Simulation summary

RbLi3S2 in C2/m, +1.5% biaxial strain in the (100) plane by PET-MAD-S 1.6 (machine-learned potential) → volume 21.2 Å³/atom